We ran r2SCAN ΔSCF on the (V$_{\mathrm{Ge}}$ + P$_{\mathrm{Ge}}$) complex in diamond-cubic Ge (No. 227) (at the measured lattice, charge -3, atom: Ge with 1 P at 2.38 Å and 3 Ge at 2.45 to 2.48 Å, 2.4 Å from the defect) (remark: such values missed their lab check; one k-point can split like atoms by about 0.3 eV) and found that its binding-energy shift of the Ge 2p photoemission peak from its position in the defect-free material is -0.29 eV, its initial-state contribution to the Ge 2p core-level shift relative to the perfect crystal is -0.31 eV and its final-state term of the Ge 2p CLS (referenced to the defect-free bulk) is 0.02 eV.
We ran PBEsol ΔSCF on r2SCAN geometries on the (V$_{\mathrm{O}}$ + V$_{\mathrm{O}}$) complex in rutile GeO$_{2}$ (No. 136) (charge 0, atom: Ge with 3 O at 1.87 to 1.96 Å, 1.3 Å from the defect) (remark: such values missed their lab check) and found that its binding-energy shift of the Ge 2p photoemission peak from its position in the defect-free material is -0.76 eV.